HSE06 hybrid DFT predicts that a Si-for-Ga substitution (SiGa) in GaAl<sub>4</sub>Sb<sub>5</sub> (#44) (remark: further charges may be stable) has a transition level above valence band (+1/-1) of 1.48 eV and a transition level below conduction band (+1/-1) of 0.12 eV.

HSE06 hybrid DFT gives a Ti–C defect pair (TiHf–CO) in monoclinic HfO<sub>2</sub> a transition level above valence band (+4/+2) of 2.30 eV, a transition level below conduction band (+4/+2) of 3.39 eV, a transition level above valence band (+2/-2) of 3.18 eV and a transition level below conduction band (+2/-2) of 2.50 eV.